DFT results

r2SCAN+rVV10 gives GaZnKCl4 (#11) an enthalpy of formation of -1.49 eV/atom.
r2SCAN meta-GGA gives Zn2Cu5Mg (#123) an electric field gradient V_zz at Mg of -0.05 ×10²¹ V/m², a Mg quadrupolar asymmetry parameter η_Q of 0.00, a Mg NQCC (absolute value) of 0.223 MHz and a max. NQR freq. (Mg) of 0.067 MHz.